First-principles data

crystal & space group & case & functional & remark & calculated VBM–CBM gap [eV] \\
\hline
intermetallic Pt4In3Ga & Fmmm, #69 & - & GGA-PBEsol & - & 0.00 \\
Sc3SeS2 & C2/m, #12 & - & HSE & - & 0.00 \\
NaGeP(10-10) & P63mc, #186 & film 12.5 angstroms in thickness & BEEF-vdW & - & 0.19 \\
Hf2Ni3Cu4 & C2/m & (001) surface, 6.0 Å film & r2SCAN+rVV10 & - & 0.00 \\
niobium telluride (Nb3Te2) & I4/mmm, #139 & isolated sheet, 1 monolayer & r2SCAN+D3(BJ) & - & 0.00 \\
Ni3GeSi2 & - & (001) film, about 8 Å thick ({101} on the underlying tetragonal axes), with Pd for the outermost Ni & HSE12s & - & 0.00 \\
CoPtCu & I4mm & (100) surface, 4.0 Å film & PBEsol+DMFT & - & 0.00 \\
InGa2TeSe2 & Cm, #8 & isolated sheet, layer count 2 & r2SCAN+D3(BJ) & - & 1.41 \\
intermetallic WRhPt(0 1 0) & Imm2, #44 & film 9.7 angstroms in thickness & HSE12s & - & 0.00 \\
strontium chromium manganese fluoride (SrCrMn2F8) & Cmmm, #65 & - & HSEsol & not the ground state & 2.73 \\
HfZrTa4Al2C8 & P1 & - & r²SCAN & - & 0.00 \\
calcium cadmium oxide (Ca2CdO3) & P-3m1, #164 & - & HSE & - & 3.87 \\
intermetallic Sc2NiGa & P4/mmm, #123 & - & HSE & - & 0.00 \\
intermetallic MnFe2PdNi2 & - & (110)-oriented slab, thickness ≈ 7 Å, indices referred to the ordered cell & HSE & - & 0.00 \\
nickel antimonide (Ni3Sb) & I4/mmm, #139 & (1 0 0) surface, film 7.3 angstroms in thickness & HSE & - & 0.00 \\
calcium nickel silicide (CaNiSi3) & I4mm, #107 & (1 0 0) surface, film 6.1 angstroms in thickness & r²SCAN & - & 0.00 \\